Compound  Space group  Theory  Remark  Calculated band gap [eV]
Rb4CePm3S8  R-3m  HSE06  4f levels left out  2.9